Calculated properties

Within PBEsol on HSE06 geometries, interstitial Os in diamond cubic Si (space group Fd-3m) (charge 0, spin 1, about Td symmetry) is found to have a net spin on all the Os atoms of 0.51 electrons and a net spin on all the Si atoms of 1.49 electrons.